Calculated properties

crystal  symmetry  system  functional  result
trigonal ZnAg  P-3m1  -  r²SCAN  density of states N(E) averaged over approximately E_F ± 0.2 eV 0.264 states/eV per atom; avg. Fermi velocity v_F 10.38 10⁵ m/s; Drude plasma energy ħω_p averaged over directions 8.236 eV; Drude ħω_p (ab-plane component) 7.953 eV; Drude plasma frequency for light polarized along c 8.775 eV; ρ_0λ averaged over transport directions 9.528 10⁻¹⁶ Ω m²
cubic YScCdAg  F-43m  -  vdW-DF3-opt1  density of states N(E) averaged over approximately E_F ± 0.2 eV 1.010 states/eV per atom; avg. Fermi velocity v_F 3.234 10⁵ m/s
Ti2RuNiAl2  P-6m2  -  WC  density of states N(E) averaged over approximately E_F ± 0.2 eV 0.772 states/eV per atom
tetragonal TiHfCN  I-4m2  -  GGA-PBEsol  density of states N(E) averaged over approximately E_F ± 0.2 eV 0.297 states/eV per atom; G_H 199.4 GPa; E_VRH 479.2 GPa; single-crystal elastic constant C11 581.8 GPa; single-crystal elastic constant C12 121.8 GPa; single-crystal elastic constant C13 110.3 GPa
A15 Ti3Sb  -  -  OFR2  density of states N(E) averaged over approximately E_F ± 0.2 eV 1.645 states/eV per atom
monoclinic TiMoSi2  C2/m  lattice parameters set to TiNbSi2 values  GGA-PBEsol  density of states N(E) averaged over approximately E_F ± 0.2 eV 0.686 states/eV per atom; avg. Fermi velocity v_F 4.475 10⁵ m/s; Drude plasma energy ħω_p averaged over directions 5.516 eV; ρ_0λ averaged over transport directions 8.655 10⁻¹⁶ Ω m²
NiGaSn  F-43m  -  LDA (VWN)  density of states N(E) averaged over approximately E_F ± 0.2 eV 0.368 states/eV per atom; avg. Fermi velocity v_F 8.947 10⁵ m/s
ScIr2In  Fm-3m  -  r²SCAN  density of states N(E) averaged over approximately E_F ± 0.2 eV 0.172 states/eV per atom; avg. Fermi velocity v_F 4.447 10⁵ m/s; Drude plasma energy ħω_p averaged over directions 2.704 eV; ρ_0λ averaged over transport directions 48.12 10⁻¹⁶ Ω m²
cubic ordered Ta0.5Nb0.5W  Fm-3m  -  rSCAN  density of states N(E) averaged over approximately E_F ± 0.2 eV 0.707 states/eV per atom; avg. Fermi velocity v_F 6.867 10⁵ m/s
Zr5Si  R32  -  rev-vdW-DF2  density of states N(E) averaged over approximately E_F ± 0.2 eV 0.987 states/eV per atom
tetragonal Au2AgIn2Sn  P-4m2  under biaxial strain of -2.25% in the (001) plane  GGA-PBEsol  density of states N(E) averaged over approximately E_F ± 0.2 eV 0.336 states/eV per atom; ⟨σ_∥⟩ (tension positive) -0.982 GPa
cubic IrNiCuAl  F-43m  -  r2SCAN+SOC  density of states N(E) averaged over approximately E_F ± 0.2 eV 0.449 states/eV per atom